Calculated properties

titanium manganese sulfide (Ti₃MnS₆) (#148) by MACE-MPA-0 (machine-learned potential) => C44 37.53 GPa, Poisson's ratio (Voigt–Reuss–Hill average) 0.173, v_L (polycrystal) 5.684 km/s, S-wave velocity of the polycrystalline material 3.575 km/s, θ_D^el 446.0 K
nickel sulfide (Ni₄S) (#114) by SevenNet-l3i5 (machine-learned potential) => C44 52.60 GPa, highest phonon frequency at q = 0 for the cell used in the calculation 373.6 1/cm, Poisson's ratio (Voigt–Reuss–Hill average) 0.348, v_L (polycrystal) 5.356 km/s, S-wave velocity of the polycrystalline material 2.586 km/s, θ_D^el 386.7 K
Ca₂Hf₂Ni₁₁Pd intermetallic (#139) by SevenNet-0 (machine-learned potential) => C44 72.69 GPa, Poisson's ratio (Voigt–Reuss–Hill average) 0.334, v_L (polycrystal) 4.956 km/s, S-wave velocity of the polycrystalline material 2.477 km/s, θ_D^el 345.0 K
Ir₅Pt₃ intermetallic (#119) by MACE-MPA-0 (machine-learned potential) => C44 165.3 GPa, Poisson's ratio (Voigt–Reuss–Hill average) 0.314, v_L (polycrystal) 4.997 km/s, S-wave velocity of the polycrystalline material 2.600 km/s, θ_D^el 353.5 K
TiMnCoSn intermetallic (#216) by DFT-PBEsol => C44 107.4 GPa, Poisson's ratio (Voigt–Reuss–Hill average) 0.275, v_L (polycrystal) 6.245 km/s, S-wave velocity of the polycrystalline material 3.478 km/s, θ_D^el 485.0 K
Pb₄SnS₃Se₂ (#139) by MACE-MPA-0 (machine-learned potential) => C44 13.44 GPa, Poisson's ratio (Voigt–Reuss–Hill average) 0.293, v_L (polycrystal) 3.287 km/s, S-wave velocity of the polycrystalline material 1.777 km/s, θ_D^el 194.3 K
Au4Li4Ge (I4/mmm) by MACE-MPA-0 (machine-learned potential) => C44 25.39 GPa, Poisson's ratio (Voigt–Reuss–Hill average) 0.353, v_L (polycrystal) 2.824 km/s, S-wave velocity of the polycrystalline material 1.347 km/s, θ_D^el 175.1 K
calcium cobalt palladium germanide (CaCoPdGe₂) (#119) by PET-OMat-S (machine-learned potential) => C44 42.99 GPa, Poisson's ratio (Voigt–Reuss–Hill average) 0.315, v_L (polycrystal) 4.475 km/s, S-wave velocity of the polycrystalline material 2.327 km/s, θ_D^el 296.2 K